Calculations on a 5-layer stack of MoSe2 in AbA BcB AbA CaC AbA stacking (sites lettered from the bottom, anions in capitals) with DFT-LDA (remark: not checked against measurements) yield a VBM relative to the vacuum level above of -5.159 eV and a CBM vs. vacuum (top surface) of -4.362 eV.
Calculations on the band of the Ga-Cl stretch of Cl bonded to Ga (one mode per cell) at the reacting site after the step HfCl4 → HfCl3* + Cl* on uncovered GaN(10-10) (A_cell = 1.0 nm²) with rev-vdW-DF2 (remark: not checked against measurements; the product may have lower forms; less sure, as it couples to atoms that were held) yield an infrared intensity I⊥ (per cell, field perpendicular to the surface plane) of 2.7 km/mol.
With ωB97X-D3(BJ), we obtain for gaseous MnCp(C2H4)(CO)2⁻ (doublet, in loosely held pieces, anion of: dicarbonyl(cyclopentadienyl)(ethylene)manganese) a zero-point energy correction of 4.152 eV.
With rev-vdW-DF2, we obtain for the reaction Al(CH3CH(CH2)CH3)* + H* → Al* + CH3CH(CH3)CH3* on Al/Cu-terminated η2-CuAl(001) (axes b < c < a) (remark: this method missed its lab check; a lower minimum lies just before the saddle) an E_act vs. separately adsorbed reactants of 1.27 eV.